DFT results

crystal; symmetry; method; result
V2O5; Cc; DFT (r2SCAN); "mean on site force constant (V) 652 N/m; mean on site force constant (O) 254 N/m"
GdCuS2; P2_1/c; DFT (r2SCAN); "mean on site force constant (Gd) 119 N/m; mean on site force constant (Cu) 64 N/m; mean on site force constant (S) 118 N/m"
ordered ZnTe0.5Se0.5; P3m1; r2SCAN+rVV10; "mean on site force constant (Zn) 95 N/m; mean on site force constant (Te) 140 N/m; mean on site force constant (Se) 121 N/m"
RbKAgF6; Cm; DFT (r2SCAN); "mean on site force constant (Rb) 44 N/m; mean on site force constant (K) 24 N/m; mean on site force constant (Ag) 609 N/m; mean on site force constant (F) 97 N/m"
KMnAs; P4/nmm; r2SCAN+rVV10; "mean on site force constant (K) 38 N/m; mean on site force constant (Mn) 96 N/m; mean on site force constant (As) 106 N/m"
Mg3N2; P6_3/mmc; DFT (r2SCAN); "mean on site force constant (Mg) 180 N/m; mean on site force constant (N) 202 N/m"
GdBi2O4I; P4/mmm; DFT (r2SCAN); "mean on site force constant (Gd) 178 N/m; mean on site force constant (Bi) 195 N/m; mean on site force constant (O) 142 N/m; mean on site force constant (I) 41 N/m"
TlErS2; R-3m; r2SCAN+rVV10; "mean on site force constant (Tl) 27 N/m; mean on site force constant (Er) 138 N/m; mean on site force constant (S) 96 N/m"
Lu2Zr2O7; C2/m; DFT (r2SCAN); "mean on site force constant (Lu) 244 N/m; mean on site force constant (Zr) 474 N/m; mean on site force constant (O) 203 N/m"
BaCo2Ge2; I4/mmm; DFT (r2SCAN); "mean on site force constant (Ba) 65 N/m; mean on site force constant (Co) 144 N/m; mean on site force constant (Ge) 147 N/m"
CuZnF4; C2/c; DFT (r2SCAN); "mean on site force constant (Cu) 243 N/m; mean on site force constant (Zn) 171 N/m; mean on site force constant (F) 124 N/m"
BaSn2S3; P2_1/m; r2SCAN+rVV10; "mean on site force constant (Ba) 67 N/m; mean on site force constant (Sn) 101 N/m; mean on site force constant (S) 85 N/m"
LaGaIrO6; P-31c; DFT (r2SCAN); "mean on site force constant (La) 124 N/m; mean on site force constant (Ga) 250 N/m; mean on site force constant (Ir) 756 N/m; mean on site force constant (O) 208 N/m"
Rb2MoO3(SeO3); Pnma; DFT (r2SCAN); "mean on site force constant (Rb) 37 N/m; mean on site force constant (Mo) 810 N/m; mean on site force constant (Se) 571 N/m; mean on site force constant (O) 241 N/m"
K8Bi2Se; Immm; r2SCAN+rVV10; "mean on site force constant (K) 23 N/m; mean on site force constant (Bi) 39 N/m; mean on site force constant (Se) 34 N/m"
CaPd2Si2; I4/mmm; DFT (r2SCAN); "mean on site force constant (Ca) 74 N/m; mean on site force constant (Pd) 114 N/m; mean on site force constant (Si) 137 N/m"
CdZn2S3; Cc; DFT (r2SCAN); "mean on site force constant (Cd) 102 N/m; mean on site force constant (Zn) 106 N/m; mean on site force constant (S) 145 N/m"
Sr2LaSbO6; P21/c; DFT (r2SCAN); "mean on site force constant (Sr) 104 N/m; mean on site force constant (La) 224 N/m; mean on site force constant (Sb) 558 N/m; mean on site force constant (O) 164 N/m"
BaMgSbF; P4/nmm; r2SCAN+rVV10; "mean on site force constant (Ba) 80 N/m; mean on site force constant (Mg) 77 N/m; mean on site force constant (Sb) 94 N/m; mean on site force constant (F) 52 N/m"
AlSnO3; P-31m; DFT (r2SCAN); "mean on site force constant (Al) 323 N/m; mean on site force constant (Sn) 381 N/m; mean on site force constant (O) 264 N/m"
Ba2Sc2O5; Pbam; DFT (r2SCAN); "mean on site force constant (Ba) 109 N/m; mean on site force constant (Sc) 288 N/m; mean on site force constant (O) 143 N/m"
G-phase Hf6Ni16Si7; -; DFT (r2SCAN); "mean on site force constant (Hf) 185 N/m; mean on site force constant (Ni) 165 N/m; mean on site force constant (Si) 195 N/m"
CoBr2; P-3m1; r2SCAN+U+rVV10; "mean on site force constant (Co) 89 N/m; mean on site force constant (Br) 77 N/m"
K2AuBi; Cmcm; r2SCAN+rVV10; "mean on site force constant (K) 24 N/m; mean on site force constant (Au) 65 N/m; mean on site force constant (Bi) 90 N/m"